Simulation summary

| formula | system | theory | remark | ΔE$_B$(Zn 2p) with respect to the pristine-film Zn average [eV] |
|---|---|---|---|---|
| amorphous InGaZnO4 (cooled at 3 K/ps) | Zn atom (neighbours O at 1.80, 1.85 and 1.99 Å; nearest metal Zn at 2.85 Å; 2.4 Å from the defect) at an O vacancy (charge +2; the missing O was bonded to 2 In, 1 Ga and 1 Zn; nearest metals In at 2.3 Å, Zn at 2.4 Å, In at 2.4 Å, Ga at 2.7 Å and Zn at 3.2 Å) | HSE06 ΔSCF on r2SCAN geometries | not checked against measurements; a learned potential made the glass; without the cell's charged background, about 0.2 eV higher per unit of positive charge | 1.14 |